Computed values

Task: estimate the RPBE on r2SCAN geometries result for vacancy-mediated migration of Cd in cubic ruthenium monosilicide in Pm-3m, cubic (Ru-substitutional, in a pair with V_Ru, rich limits at Δμ_i = 0 or zero vacancy formation energy, whichever is reached first, without other compounds) (remark: the same calculation in r2SCAN missed its lab check; may not be converged with the cell's size; diffusion in real samples may be far faster).
Answer: activation energy of diffusion with equilibrium vacancies (Ru-rich) 4.12 eV and activation energy of diffusion with equilibrium vacancies (Si-rich) 3.65 eV

Q: What does RPBE on r2SCAN geometries give for vacancy-mediated migration of Ag in trigonal Ni2Al3 in P-3m1, trigonal (Al-substitutional, in a pair with V_Al, rich limits at Δμ_i = 0 or zero vacancy formation energy, whichever is reached first, without other compounds) (remark: the same calculation in r2SCAN missed its lab check; an upper bound; diffusion in real samples may be far faster)?
A: The activation energy of diffusion with equilibrium vacancies (Ni-rich) is 2.46 eV and the activation energy of diffusion with equilibrium vacancies (Al-rich) is 3.45 eV.

Q: What does r²SCAN give for Nb migration by the vacancy mechanism in TiB2 in P6/mmm (on Ti's site, paired with a vacancy of Ti, rich limits set by the pure elements or spontaneous vacancies, ignoring other compounds) (remark: this method missed its lab check; may not be converged with the cell's size; diffusion in real samples may be far faster)?
A: The activation energy of diffusion with equilibrium vacancies (Ti-rich) is 12.26 eV and the activation energy of diffusion with equilibrium vacancies (B-rich) is 8.90 eV.

Task: estimate the optB86b-vdW on r2SCAN geometries result for vacancy-mediated migration of Al in hexagonal tantalum mononitride in P-62m, hexagonal (Ta-substitutional, in a pair with V_Ta, rich limits at Δμ_i = 0 or zero vacancy formation energy, whichever is reached first, without other compounds) (remark: the same calculation in r2SCAN missed its lab check; may not be converged with the cell's size; diffusion in real samples may be far faster).
Answer: activation energy of diffusion with equilibrium vacancies (Ta-rich) 6.83 eV and activation energy of diffusion with equilibrium vacancies (N-rich) 4.15 eV

Task: estimate the RPBE on r2SCAN geometries result for vacancy-mediated migration of Zr in tetragonal Ru2Al3 in I4/mmm, tetragonal (Al-substitutional, in a pair with V_Al, rich limits at Δμ_i = 0 or zero vacancy formation energy, whichever is reached first, without other compounds) (remark: the same calculation in r2SCAN missed its lab check; a lower, disordered structure isn't counted; an upper bound; diffusion in real samples may be far faster).
Answer: activation energy of diffusion with equilibrium vacancies (Ru-rich) 3.02 eV and activation energy of diffusion with equilibrium vacancies (Al-rich) 4.14 eV